DFT results

Calculations on LaYH4 in P4/mmm (1 + 1 superlattice) with HSE06 yield a computed band gap Eg of 0.00 eV.

With v2-sregTM, we obtain for orthorhombic bismuth indate (BiInO3) in Pna2_1, #33 a computed band gap Eg of 3.19 eV.

With MS2, we obtain for rhombohedral Na4HgP2 in R-3m, #166 a computed band gap Eg of 1.21 eV.

Calculations on LiNbO3-type zinc metagermanate with WC yield a computed band gap Eg of 1.78 eV.

With HSE06, we obtain for rhombohedral perovskite potassium niobate (+1.5% uniaxial strain along [1-100]) a computed band gap Eg of 3.40 eV.

With HSE06, we obtain for monoclinic Ba2N2H in C2/c, #15 (-2% biaxial strain in the (001) plane) a computed band gap Eg of 0.00 eV.

Calculations on 2H-copper aluminum oxide in P6_3/mmc, #194 (-1.2% biaxial strain in the (11-20) plane) with HSE06 yield a computed band gap Eg of 3.68 eV.

With HISS, we obtain for tetragonal In2SbTe in P4/mmm, #123 a computed band gap Eg of 0.00 eV.

With PBEsol+DMFT, we obtain for orthorhombic HfRh in Pmma, #51 a computed band gap Eg of 0.00 eV. As measured, HfRh (phase not stated) has a band gap of 0 eV (a metal, no gap).

Calculations on Ru2N in Pnnm (on the lattice of Ru2C) with HSE06 yield a computed band gap Eg of 0.00 eV.

With r²SCAN+SOC, we obtain for SnSi3 in Pmn21 a computed band gap Eg of 0.37 eV.

With HSE06, we obtain for rhombohedral ordered Al0.5Ga0.5N in R3m, #160 (-1.6% biaxial strain in the (0001) plane) a computed band gap Eg of 4.01 eV.

Calculations on MgCN2 in R-3m with LDA yield a computed band gap Eg of 3.68 eV.

With SCAN, we obtain for AgCu3Ga2 in P3m1 (on the lattice of AgCu3Al2) a computed band gap Eg of 0.00 eV.

Calculations on orthorhombic potassium cyanide in Pmmn, #59 (+4.5% shear strain between [001] and [100]) with r²SCAN yield a computed band gap Eg of 5.71 eV.

With r²SCAN, we obtain for monoclinic CuSbTe in C2/c, #15 (on the lattice of AuSbTe) a computed band gap Eg of 0.36 eV.